First-principles data

## the reaction N2O* → N2* + O* on Ru(0001) precovered with 0.6 cymene per nm², 1.59 nm² cell, cymene: p-cymene
harmonic transition-state theory on RPBE//rev-vdW-DF2 results
remark: any barrier to entering the layer is left out
common logarithm of the reaction probability per surface collision from the gas phase at 300 °C, layer blocking not included: -2.8